{"compound": "NbIrCo₂", "space_group": "P4/mmm, no. 123", "system": "-0.8% (110) biaxial strain", "method": "DFT (r2SCAN)", "lattice constant a [Å]": 3.723, "lattice constant c [Å]": 3.667, "density [g/cm³]": 13.17, "mean distance to the nearest neighbour [Å]": 2.613, "shortest distance from Ir to its first shell of neighbours [Å]": 2.613, "longest distance from Ir to its first shell of neighbours [Å]": 2.650}
{"compound": "LaFeMnSi2", "space_group": "F222", "method": "DFT (PBEsol)", "lattice constant a [Å]": 5.609, "lattice constant b [Å]": 5.607, "lattice constant c [Å]": 10.29, "density [g/cm³]": 6.280, "mean distance to the nearest neighbour [Å]": 2.483, "mean distance from Mn to its 4 nearest neighbours [Å]": 2.325}
{"compound": "InGa₅Te₃Se₃", "space_group": "Cm, no. 8", "system": "-1% [010] uniaxial strain", "method": "r2SCAN+D3(BJ)", "lattice constant a [Å]": 17.27, "lattice constant b [Å]": 3.927, "lattice constant c [Å]": 10.36, "density [g/cm³]": 5.276, "mean distance to the nearest neighbour [Å]": 2.511, "shortest distance from In to its first shell of neighbours [Å]": 2.606}
{"compound": "ordered Mg₀.₂Cd₀.₈O", "space_group": "I4̄, no. 82", "system": "-2.25% [001] uniaxial strain", "method": "hybrid DFT (HSE06)", "lattice constant a [Å]": 7.916, "lattice constant c [Å]": 4.867, "density [g/cm³]": 6.032, "mean distance to the nearest neighbour [Å]": 2.083, "shortest distance from Cd to its first shell of neighbours [Å]": 2.190, "longest distance from Cd to its first shell of neighbours [Å]": 2.200}